Computed values

Q: What does r2SCAN on HSE06 geometries give for the (Sc_Al–Ti_Al) defect complex in wurtzite aluminum nitride (space group P6₃mc) (charge 0, spin 1/2, about Cs symmetry, nucleus: Al with 4 N at 1.88 to 1.91 Å, 2.98 Å from the atom with the most spin, mean of 2 alike) (remark: the isotropic part lacks core polarization)?
A: The ²⁷Al Fermi contact coupling A_iso is 3.68 MHz and the axial part b of the aluminum-27 hyperfine interaction (A∥ = A_iso + 2b) is 0.55 MHz.